Simulation summary

| Compound | Symmetry | Case | Theory | Result |
|---|---|---|---|---|
| Mn2PtO6 | P-31m | - | r2SCAN+U+rVV10 | highest magnetic moment on any atom 2.71 μB; saturation magnetization 0.00 T; energetic preference for ferromagnetism over the lowest-lying alternative ordering -15 meV per magnetic atom |
| TaCoAs2 | P6_3/mmc, no. 194 | - | r2SCAN+rVV10 | E_form -0.41 eV atom⁻¹ |
| TiV2O5 | Cc, no. 9 | - | r2SCAN+U | bulk modulus B 206 GPa |
| Co3MnF12 | P-1, no. 2 | - | r2SCAN+U | G-modulus 35 GPa; modulus of elasticity in tension 77 GPa |
| Y6MnTe2 | P-62m | - | DFT (r2SCAN) | magnetic moment per atom 0.07 Bohr magnetons per atom |
| LaGaAl | P-6m2, no. 187 | - | DFT (r2SCAN) | density 5.29 g/cm^3; decomposition energy ΔEd (compound minus competing phases) -8 meV/atom; cohesive energy of the solid 4.15 eV atom⁻¹; DOS(EF) 0.50 per eV per atom |
| Sc2Be3C3(10-12) slab | P6_3/mmc, no. 194 | - | DFT (r2SCAN) | work function 3.19 eV |
| Mg9Tc(CN2)10 | P-3m1, no. 164 | double counting: fixed, bands: pbesol, kelvin: 600 | PBEsol+DMFT at 600 K with a fixed double counting, paramagnetic | charge gap of the paramagnetic DMFT solution 0.0 eV; effective mass enhancement from dynamical mean-field theory 1.75; DMFT electronic specific heat coefficient per formula unit 16.0 mJ/(mol K²); DMFT long-time local moment along one axis in the paramagnetic state, maximum over sites 0.54 μB; largest single-axis instantaneous local moment from dynamical mean-field theory 1.45 μB |
| Zn2MoO5 | C2/m | - | PET-MAD, harmonic, on a structure that the potential relaxed and DFT didn't | lowest zone-center optical phonon frequency (MLIP, imaginary shown as negative) 49 cm^-1; highest Γ-point phonon frequency without LO-TO splitting (machine-learning potential) 913 cm^-1; lowest phonon frequency at cell-doubling wavevectors from a machine-learning potential (negative if imaginary) 29 cm^-1; wavenumber of the largest imaginary mode from a machine-learned force field (written as negative, 0 if absent) 0 cm^-1; MLIP maximum phonon frequency 962 cm^-1; mean phonon frequency ⟨ω⟩ (MLIP) 340 cm^-1 |
| LaTh3Co8 | P-4m2 | (110) surface | DFT (r2SCAN) | surface energy γ 1.48 J m-2 |
| HfAl3Si | P4/nmm, no. 129 | - | DFT (r2SCAN) | volume 16.9 Å³/atom |
| Ni2P2O6·10H2O | Cm | - | r2SCAN+rVV10 | bulk modulus B 41 GPa |